Q: What does r²SCAN give for orthorhombic Ni2RhPt5 [Pbam, no. 55]?
A: The Ni 3d projected DOS at the Fermi level (states/eV per Ni atom) is 1.65, the Rh 4d projected DOS at the Fermi level (states/eV per Rh atom) is 1.40 and the Pt 5d projected DOS at the Fermi level (states/eV per Pt atom) is 0.89.

Q: What does r²SCAN give for tetragonal La2NiPd3Sn4 [P-4m2, no. 115]?
A: The 4d-projected electron count per Pd site in the occupied bands is 9.3, the occupied Pd 4d band center relative to the Fermi level is -3.48 eV, the 5s-projected electron count per Sn site in the occupied bands is 1.4, the occupied Sn 5s band center relative to the Fermi level is -7.69 eV, the 5p-projected electron count per Sn site in the occupied bands is 2.8 and the occupied Sn 5p band center relative to the Fermi level is -2.86 eV.

Q: What does r²SCAN give for tetragonal Cu15Ga [P4/mmm, no. 123]?
A: The resistivity–mean free path product along the worst axis is 8.44 ×10⁻¹⁶ Ω m².

Q: What does r²SCAN give for rhombohedral BaCoSi2 [R-3m, no. 166]?
A: The Co–Si nearest-neighbor distance is 2.34 Å and the Ba–Si nearest-neighbor distance is 3.35 Å.

Q: What does r²SCAN give for LaPdCuGa [R3m]?
A: The Cu–Ga nearest-neighbor distance is 2.53 Å, the Pd–Ga nearest-neighbor distance is 2.59 Å and the La–Cu nearest-neighbor distance is 2.98 Å.

Task: estimate the r²SCAN result for hexagonal Y3Mg3Cu2Zn [P-62m, no. 189] (remark: metallic, and in good metals electrons carry most of the heat).
Answer: bulk modulus divided by modulus of rigidity 2.34, longitudinal elastic wave velocity (vl) 4.62 km/s, transverse wave speed cT 2.41 km/s, Debye sound velocity vD 2.70 km/s, θD 287 K and κL,min 0.67 W/mK

Task: estimate the r²SCAN+rVV10 result for monoclinic Na2UHf2Se6 [C2/m, no. 12].
Answer: DOS at the Fermi level (SOC included) 0.34 per eV per atom

Q: What does r²SCAN+U give for orthorhombic Rb2FeGeF6 [Immm, no. 71]?
A: The conduction-band effective mass is 8.00 m_0.

Q: What does r²SCAN give for Ba3Sr3AgIn2 [P-62m]?
A: The volume is 42.0 Å^3/atom.

Q: What does r²SCAN give for Cs2PtC2 [P-3m1]?
A: The Bader partial charge averaged over Cs sites is 0.78 e, the Bader partial charge averaged over Pt sites is -0.36 e and the Bader partial charge averaged over C sites is -0.60 e.

Task: estimate the r²SCAN result for trigonal CaLaPt2Zn2 [P-3m1, no. 164].
Answer: 3d-projected electron count per Zn site in the occupied bands 10 and occupied Zn 3d band center relative to the Fermi level -7.46 eV

Q: What does r²SCAN+U give for triclinic KMoF4 [P-1, no. 2]?
A: The electron effective mass at 5° from [110] is 0.98 m_0 and the electron effective mass at 11° from [1−10] is 1.4 m_0.